Computed values

At the RPBE//r2SCAN+rVV10 level, the etch step (*O)3Si(OH) + HCl(g) + H2O(g) → (*O)3SiCl + H2O(g) + H2O(g) (HCl replacing OH, with H2O as the proton's relay) on α-cristobalite SiO2(101) with 4.9 single silanols per nm² (1.63 nm² cell) (remark: not checked against measurements; a proton is already shared or passed in the adsorbed state) shows a ΔEco-ads of the two molecules prior to reaction (negative means binding) of -0.45 eV.